SrGaAlSe4 [P4/nbm, tetragonal], (101)-oriented surface, 12.0 Å thick film
functional: PBEsol
calculated Eg^dir: 1.842 eV

RbIO3 [Pmn21], (100) surface, 12.6 Å film
functional: MACE-MPA-0 (machine-learned potential)
γ_surf: 0.2 J/m²